Crystal & System & Functional & Remark & Monolayer thickness (from the uncoated surface's top atom to the molecules', not counting H) [Å] \\
\hline
clean Co(0001) single-crystal surface & ordered monolayer of the alcohol C10H5F17O (R-OH → RO* + ½ H2, R = 1H,1H,2H,2H-perfluorodecyl), 3.17 molecules per nm², 1 per cell & rev-vdW-DF2 & this kind of calculation missed its lab check & 12.1 \\
bare rutile SnO$_2$(110) & ordered monolayer of the phosphonic acid C11H25O4P (R-PO(OH)2 → RPO3H* + H*, R = 11-hydroxyundecyl, H* on a surface anion), 3.11 molecules per nm², 2 per cell & rev-vdW-DF2 & this kind of calculation missed its lab check; sensitive to the slab's thickness; a proton has passed between the heads, so the equation gives their average form & 10.1 \\
clean Al(111) single-crystal surface & ordered monolayer of the sulfonic acid C6H6O3S (R-SO3H → RSO3* + ½ H2, R = phenyl), 4.15 molecules per nm², 2 per cell & rev-vdW-DF2 & this kind of calculation missed its lab check & 6.9 \\